Computed values

## gaseous TeCl2, name: tellurium dichloride
binary-encounter-Bethe (BEB) theory on G0W0 levels//ωB97X-D3(BJ) results
remark: this method missed its lab check
maximum total EI cross section: 12.2 Å²